## TlCaCdBr5 [C2/c]
r2SCAN+rVV10 results
electrons per atom (filled shells, Tl 6s): 2.0
band centre from the valence band top (filled shells, Tl 6s): -3.11 eV
electrons per atom (filled shells, Tl 6p): 0.8
electrons per atom (filled shells, Cd 4d): 10
band centre from the valence band top (filled shells, Cd 4d): -7.19 eV
electrons per atom (filled shells, Br 4p): 5.6

## Hf3Ni2PdAl3 [P-62m]
r2SCAN meta-GGA results
electrons per atom (filled shells, Hf 5d): 3.1
band centre from the Fermi level (filled shells, Hf 5d): -2.54 eV
electrons per atom (filled shells, Ni 3d): 8.8
band centre from the Fermi level (filled shells, Ni 3d): -2.44 eV
electrons per atom (filled shells, Pd 4d): 9.2
band centre from the Fermi level (filled shells, Pd 4d): -4.57 eV

## Ba<sub>3</sub>PtAs [P2<sub>1</sub>/c]
r2SCAN+rVV10 results
electrons per atom (filled shells, Ba 5p): 6.0
band centre from the Fermi level (filled shells, Ba 5p): -14.09 eV
electrons per atom (filled shells, Pt 5d): 9.5
band centre from the Fermi level (filled shells, Pt 5d): -2.84 eV
electrons per atom (filled shells, As 4s): 1.8
band centre from the Fermi level (filled shells, As 4s): -9.82 eV

## Nb<sub>2</sub>Pd<sub>4</sub>Pt [C2/m]
r2SCAN meta-GGA results
electrons per atom (filled shells, Nb 4d): 4.0
band centre from the Fermi level (filled shells, Nb 4d): -3.05 eV
electrons per atom (filled shells, Pd 4d): 9.2
band centre from the Fermi level (filled shells, Pd 4d): -3.58 eV
electrons per atom (filled shells, Pt 5d): 8.9
band centre from the Fermi level (filled shells, Pt 5d): -3.94 eV

## Ba2InGaN [P21/m]
r2SCAN+rVV10 results
electrons per atom (filled shells, Ga 4s): 1.1
band centre from the Fermi level (filled shells, Ga 4s): -6.39 eV
electrons per atom (filled shells, Ga 4p): 1.9
band centre from the Fermi level (filled shells, Ga 4p): -2.33 eV
electrons per atom (filled shells, N 2p): 4.5
band centre from the Fermi level (filled shells, N 2p): -2.36 eV

## Rb<sub>2</sub>MgSnF<sub>6</sub> [Fm-3m]
r2SCAN meta-GGA results
electrons per atom (filled shells, Rb 4p): 6.0
band centre from the valence band top (filled shells, Rb 4p): -9.79 eV
electrons per atom (filled shells, Sn 5s): 1.8
band centre from the valence band top (filled shells, Sn 5s): -3.22 eV
electrons per atom (filled shells, Sn 5p): 0.7
band centre from the valence band top (filled shells, Sn 5p): -4.87 eV

## Rb2Hg2PdBr2Cl6 [C2/m]
r2SCAN+rVV10 results
electrons per atom (filled shells, Rb 4p): 6.0
band centre from the valence band top (filled shells, Rb 4p): -9.33 eV
electrons per atom (filled shells, Hg 5d): 9.9
band centre from the valence band top (filled shells, Hg 5d): -6.13 eV
electrons per atom (filled shells, Pd 4d): 8.8
band centre from the valence band top (filled shells, Pd 4d): -1.39 eV

## NiRhIrPt [P4mm]
r2SCAN meta-GGA results
electrons per atom (filled shells, Pt 5d): 8.9
band centre from the Fermi level (filled shells, Pt 5d): -3.74 eV

## C<sub>12</sub>H<sub>9</sub>BBr<sub>6</sub>MoN<sub>4</sub>O<sub>2</sub> [P-1]
r2SCAN+rVV10 results
electrons per atom (filled shells, O 2p): 4.5
band centre from the valence band top (filled shells, O 2p): -5.91 eV
electrons per atom (filled shells, N 2p): 3.3
band centre from the valence band top (filled shells, N 2p): -6.05 eV
electrons per atom (filled shells, H 1s): 0.7
band centre from the valence band top (filled shells, H 1s): -5.13 eV

## gamma-Hf(H<sub>2</sub>PO<sub>4</sub>)(PO<sub>4</sub>)·2H<sub>2</sub>O
r2SCAN+rVV10 results
electrons per atom (filled shells, O 2p): 5.0
band centre from the valence band top (filled shells, O 2p): -2.96 eV

## BaCdSbI [R-3m]
r2SCAN+rVV10 results
electrons per atom (filled shells, Ba 5p): 6.0
band centre from the valence band top (filled shells, Ba 5p): -13.51 eV
electrons per atom (filled shells, Cd 4d): 10
band centre from the valence band top (filled shells, Cd 4d): -8.66 eV
electrons per atom (filled shells, Sb 5s): 1.8
band centre from the valence band top (filled shells, Sb 5s): -8.78 eV

## BiMnPtO6 [P42nm]
r2SCAN meta-GGA results
electrons per atom (filled shells, Pt 5d): 7.6
band centre from the Fermi level (filled shells, Pt 5d): -4.38 eV
electrons per atom (filled shells, O 2p): 4.9
band centre from the Fermi level (filled shells, O 2p): -4.26 eV

## Dy<sub>2</sub>CdGe<sub>2</sub> [P4/mbm]
r2SCAN meta-GGA results
electrons per atom (filled shells, Dy 5d): 2.3
band centre from the Fermi level (filled shells, Dy 5d): -2.39 eV
electrons per atom (filled shells, Cd 4d): 9.9
band centre from the Fermi level (filled shells, Cd 4d): -9.21 eV
electrons per atom (filled shells, Ge 4s): 1.4
band centre from the Fermi level (filled shells, Ge 4s): -8.96 eV

## Ga6Al [P4/nbm]
r2SCAN meta-GGA results
electrons per atom (filled shells, Ga 4s): 1.1
band centre from the Fermi level (filled shells, Ga 4s): -6.05 eV
electrons per atom (filled shells, Ga 4p): 2.0
band centre from the Fermi level (filled shells, Ga 4p): -4.00 eV
electrons per atom (filled shells, Al 3p): 1.5
band centre from the Fermi level (filled shells, Al 3p): -4.04 eV

## YIrC<sub>2</sub> [Amm2]
r2SCAN meta-GGA results
electrons per atom (filled shells, Y 4d): 1.9
band centre from the Fermi level (filled shells, Y 4d): -3.83 eV
electrons per atom (filled shells, Ir 5d): 7.7
band centre from the Fermi level (filled shells, Ir 5d): -3.29 eV
electrons per atom (filled shells, C 2p): 3.2
band centre from the Fermi level (filled shells, C 2p): -5.62 eV

## PtInAl [Pnma]
r2SCAN meta-GGA results
electrons per atom (filled shells, Pt 5d): 9.0
band centre from the Fermi level (filled shells, Pt 5d): -4.32 eV
electrons per atom (filled shells, In 5s): 1.1
band centre from the Fermi level (filled shells, In 5s): -5.99 eV
electrons per atom (filled shells, In 5p): 2.0
band centre from the Fermi level (filled shells, In 5p): -4.27 eV

## Zr<sub>6</sub>Pd<sub>5</sub>Au [C2/m]
r2SCAN meta-GGA results
electrons per atom (filled shells, Zr 4d): 3.0
band centre from the Fermi level (filled shells, Zr 4d): -2.12 eV
electrons per atom (filled shells, Pd 4d): 9.2
band centre from the Fermi level (filled shells, Pd 4d): -3.70 eV
electrons per atom (filled shells, Au 5d): 9.5
band centre from the Fermi level (filled shells, Au 5d): -5.49 eV

## TlMn<sub>2</sub>Br<sub>6</sub> [P-31m]
r2SCAN+U+rVV10 results
electrons per atom (filled shells, Tl 6s): 1.6
band centre from the valence band top (filled shells, Tl 6s): -4.44 eV
electrons per atom (filled shells, Tl 6p): 1.1
electrons per atom (filled shells, Mn 3d): 5.2
band centre from the valence band top (filled shells, Mn 3d): -3.54 eV
electrons per atom (filled shells, Br 4p): 5.5

## MnScWO<sub>6</sub> [P4<sub>2</sub>nm]
r2SCAN+U results
electrons per atom (filled shells, O 2p): 4.9
band centre from the valence band top (filled shells, O 2p): -3.53 eV

## BaMnSe<sub>3</sub> [P6<sub>3</sub>/mmc]
r2SCAN+rVV10 results
electrons per atom (filled shells, Ba 5p): 6.0
band centre from the Fermi level (filled shells, Ba 5p): -13.34 eV
electrons per atom (filled shells, Mn 3d): 5.3
band centre from the Fermi level (filled shells, Mn 3d): -3.59 eV
electrons per atom (filled shells, Se 4p): 4.8
band centre from the Fermi level (filled shells, Se 4p): -2.76 eV

## ScNbNi<sub>2</sub>Sn<sub>2</sub> [Pmn2<sub>1</sub>]
r2SCAN meta-GGA results
electrons per atom (filled shells, Sn 5s): 1.4
band centre from the valence band top (filled shells, Sn 5s): -7.81 eV
electrons per atom (filled shells, Sn 5p): 3.1
band centre from the valence band top (filled shells, Sn 5p): -2.67 eV

## BaMg<sub>4</sub>Ag<sub>2</sub> [R-3m]
r2SCAN meta-GGA results
electrons per atom (filled shells, Ba 5p): 6.0
band centre from the Fermi level (filled shells, Ba 5p): -14.22 eV
electrons per atom (filled shells, Ag 4d): 9.9
band centre from the Fermi level (filled shells, Ag 4d): -5.21 eV

## Y3ScSi2C [Immm]
r2SCAN meta-GGA results
electrons per atom (filled shells, Y 4d): 1.9
electrons per atom (filled shells, Sc 3d): 1.7
band centre from the Fermi level (filled shells, Sc 3d): -2.38 eV
electrons per atom (filled shells, Si 3p): 3.4
band centre from the Fermi level (filled shells, Si 3p): -2.00 eV
electrons per atom (filled shells, C 2p): 3.4

## BiSc4Te2Se [P2/m]
r2SCAN meta-GGA results
electrons per atom (filled shells, Bi 6s): 1.6
band centre from the Fermi level (filled shells, Bi 6s): -11.66 eV
electrons per atom (filled shells, Bi 6p): 4.0
band centre from the Fermi level (filled shells, Bi 6p): -3.05 eV
electrons per atom (filled shells, Sc 3d): 1.9
band centre from the Fermi level (filled shells, Sc 3d): -2.71 eV

## Y<sub>6</sub>Al<sub>3</sub>S<sub>14</sub> [P3]
r2SCAN meta-GGA results
electrons per atom (filled shells, Y 4d): 1.7
electrons per atom (filled shells, Al 3p): 1.6
electrons per atom (filled shells, S 3p): 4.7
band centre from the Fermi level (filled shells, S 3p): -2.11 eV

## CsLiPbF₆ [P312, trigonal]
r2SCAN meta-GGA results
electrons per atom (filled shells, F 2p): 5.6
band centre from the valence band top (filled shells, F 2p): -0.90 eV

## La<sub>2</sub>Rh<sub>5</sub>As<sub>2</sub> [P4/mmm]
r2SCAN meta-GGA results
electrons per atom (filled shells, La 5d): 2.1
band centre from the Fermi level (filled shells, La 5d): -2.86 eV
electrons per atom (filled shells, La 4f): 0.2
band centre from the Fermi level (filled shells, La 4f): -1.97 eV
electrons per atom (filled shells, Rh 4d): 8.3
band centre from the Fermi level (filled shells, Rh 4d): -2.41 eV

## Y2Ir7B3 [P6/mmm]
r2SCAN meta-GGA results
electrons per atom (filled shells, Y 4d): 2.0
band centre from the Fermi level (filled shells, Y 4d): -3.10 eV
electrons per atom (filled shells, Ir 5d): 7.9
band centre from the Fermi level (filled shells, Ir 5d): -3.56 eV
electrons per atom (filled shells, B 2p): 2.5
band centre from the Fermi level (filled shells, B 2p): -5.41 eV

## Pt3AuZn6 [P21/m]
r2SCAN meta-GGA results
electrons per atom (filled shells, Pt 5d): 9.3
band centre from the Fermi level (filled shells, Pt 5d): -3.55 eV
electrons per atom (filled shells, Au 5d): 9.7
band centre from the Fermi level (filled shells, Au 5d): -5.31 eV
electrons per atom (filled shells, Zn 3d): 10
band centre from the Fermi level (filled shells, Zn 3d): -7.73 eV

## K<sub>2</sub>PbNpCl<sub>8</sub> [P2/m]
r2SCAN+U results
electrons per atom (filled shells, Np 5f): 3.8
band centre from the valence band top (filled shells, Np 5f): -1.62 eV
electrons per atom (filled shells, Cl 3p): 5.5
band centre from the valence band top (filled shells, Cl 3p): -1.99 eV

## KCe<sub>3</sub>S<sub>6</sub> [P2<sub>1</sub>/m]
r2SCAN+rVV10 results
electrons per atom (filled shells, K 3p): 6.0
band centre from the Fermi level (filled shells, K 3p): -13.51 eV
electrons per atom (filled shells, Ce 5d): 2.0
electrons per atom (filled shells, Ce 4f): 1.1
band centre from the Fermi level (filled shells, Ce 4f): -1.13 eV
electrons per atom (filled shells, S 3p): 4.6

## Na6PbO5 [I4mm]
r2SCAN meta-GGA results
electrons per atom (filled shells, Pb 6s): 1.1
band centre from the valence band top (filled shells, Pb 6s): -6.47 eV
electrons per atom (filled shells, Pb 6p): 1.0
band centre from the valence band top (filled shells, Pb 6p): -2.46 eV
electrons per atom (filled shells, O 2p): 5.2
band centre from the valence band top (filled shells, O 2p): -1.07 eV